First-principles data

We ran DFT-HSE06 on a TiGe2O6(001) slab (No. 5) (17.6-Å-thick slab) and found that its EA is 3.66 eV.

We ran DFT-PBEsol on substitutional Sb on the Sn site in SnGe4Si (No. 156) (1 out of 4) (remark: doubtful) and found that its energy of substitution is 0.45 eV.

We ran DFT-PBEsol on SrCaF4 (R-3m) and found that its mean atomic volume is 14.6 Å³ per atom.

We ran PET-OMAD-S (machine-learned potential) on a TiGeO4(010) slab (No. 65) (6.5-Å-thick slab) and found that its surface energy per unit area is 0.76 J/m2.

When substitutional Sn on the I site in LiIO3 (No. 143) (1 out of 6) is calculated with SCAN (remark: doubtful: it includes the strain energy of another functional's geometry), the energy of substitution is -0.21 eV.

We ran RPBE on the (111) surface of Cu (Fm-3m) (10.3 Å film) and found that its electronic DOS in a window of about ±0.2 eV centered on the Fermi energy is 0.312 states/eV per atom.

As measured, bulk TiO2 (phase not stated) has a band gap of 3.03 eV (0 K). When a TiO2(11-20) slab (No. 180) (9.5-Å-thick slab) is calculated with DFT-HSE06, the calculated energy band gap is 4.52 eV.

We ran DFT (LDA) on BiSb3Se2Te4 (No. 8) (remark: doubtful: it includes the strain energy of another functional's geometry) and found that its E_f is -0.20 eV per atom.

We ran DFT-PBEsol on the (001) surface of Ti3CN2 (I4/mmm) (6.4 Å film) and found that its workfunction is 3.00 eV.

When the (010) facet of alumotantite (AlTaO4) (5.6-Å-thick slab) is calculated with PBE0@PBE, the ionisation energy is 9.16 eV.

We ran DFT-PBEsol on an orthorhombic CoP(100) slab (5.0-Å-thick slab) and found that its surface energy per unit area is 2.46 J/m2.

We ran DFT-PBE on MoGeSi (No. 107) and found that its K0 is 181 GPa.